{"compound": "rhombohedral Cd2Zn3S3Se2", "space_group": "R3m", "method": "GGA-PBEsol", "electron effective mass m* [m₀]": 0.11}
{"compound": "monoclinic In2GaPAs2", "space_group": "Cm", "system": "neutral arsenic vacancy (V_As) (next to 1 Ga and 3 In), 36-atom simulation cell", "method": "GGA-PBEsol", "average nearest-neighbor outward relaxation at the defect site [angstrom]": -0.216, "maximum host-atom displacement [angstrom]": 0.521}
{"compound": "AlB2N3", "space_group": "I-4m2", "system": "(100) surface, 5.4 Å film", "method": "GGA-PBEsol", "average nearest-neighbor distance ⟨d_NN⟩ [angstrom]": 1.502, "distance between the top and bottom atomic planes of the slab [angstrom]": 6.741, "shortest nearest-neighbor distance [angstrom]": 1.414}
{"compound": "hexagonal TiCuSb", "space_group": "P6_3/mmc", "method": "MACE-MPA-0 (machine-learned potential)", "atomic volume [Å³ per atom]": 16.7}